Relaxed structures from a DFT study of one S atom on free-standing monolayer 1H-MoS2 with two S vacancies, one in each face and as close as they can be

They can include metastable forms, forms that only their symmetry keeps from distorting, and reference structures, such as a clean host or a free molecule. Many lattices were held, and may come from another functional. Learned potentials proposed many of the starting structures, and made any amorphous part.

A sheet (27 Mo and 53 S atoms, net moment 2 μB), relaxed in r2SCAN+rVV10:
80
Lattice="14.2902 8.2505 0 -14.2902 8.2505 0 0 0 17" pbc="T T F"
S -1.545 2.628 5.856
S 1.543 2.627 5.856
S -6.361 5.498 5.858
S -3.169 5.463 5.855
S -0.001 5.459 5.852
S 3.166 5.462 5.854
S 6.357 5.496 5.858
S -4.768 8.244 5.859
S -1.59 8.236 5.855
S 1.587 8.236 5.854
S 4.766 8.244 5.857
S -11.24 8.259 5.854
S -7.976 8.252 5.858
S 7.973 8.251 5.857
S 11.238 8.258 5.854
S -9.541 10.989 5.857
S -6.348 10.997 5.858
S -3.156 11.017 5.854
S -0.001 11.005 5.852
S 3.154 11.017 5.853
S 6.345 10.999 5.857
S 9.538 10.989 5.856
S -4.732 13.761 5.859
S -1.514 13.838 5.852
S 1.512 13.839 5.852
S 4.73 13.763 5.859
Mo -3.158 3.622 7.412
Mo -0.001 3.6 7.405
Mo 3.155 3.621 7.412
Mo -7.961 6.419 7.413
Mo -4.761 6.401 7.413
Mo -1.585 6.389 7.409
Mo 1.583 6.389 7.408
Mo 4.758 6.401 7.412
Mo 7.958 6.417 7.412
Mo -12.873 9.058 7.406
Mo 12.872 9.058 7.405
Mo -9.581 9.165 7.413
Mo -6.367 9.161 7.414
Mo -3.172 9.17 7.411
Mo -0.001 9.161 7.409
Mo 3.17 9.17 7.409
Mo 6.364 9.161 7.412
Mo 9.578 9.165 7.413
Mo -7.943 11.909 7.414
Mo -4.749 11.922 7.412
Mo -1.562 11.948 7.41
Mo 1.561 11.948 7.409
Mo 4.746 11.923 7.411
Mo 7.94 11.91 7.413
Mo -3.12 14.691 7.41
Mo 3.118 14.692 7.41
Mo 0 14.847 7.404
S -1.521 2.618 8.965
S 1.52 2.618 8.965
S -6.361 5.498 8.968
S -3.167 5.467 8.968
S -0.001 5.453 8.962
S 3.165 5.467 8.967
S 6.357 5.498 8.968
S -4.766 8.245 8.966
S -1.588 8.235 8.965
S 1.587 8.235 8.964
S 4.763 8.245 8.965
S -11.247 8.26 8.967
S -7.977 8.252 8.969
S 7.973 8.251 8.968
S 11.245 8.26 8.967
S -9.541 10.987 8.971
S -6.346 10.998 8.968
S -3.154 11.017 8.967
S 0 11.006 8.966
S 3.152 11.017 8.966
S 6.343 10.998 8.967
S 9.537 10.987 8.97
S -4.731 13.762 8.965
S -1.51 13.843 8.964
S 1.508 13.842 8.963
S 4.727 13.763 8.964
S -0.002 2.391 11.148
